First-principles data

MACE-MPA-0 (machine-learned potential) run on Co1 Mn1 Ni1 Pt1 (Imma) finished: atomic volume = 13.0 Å³/atom